Ga$_3$Al$_3$N$_5$P (Pmm2, No. 25) by DFT (PBEsol) -> cell volume per atom 12.2 Å^3/atom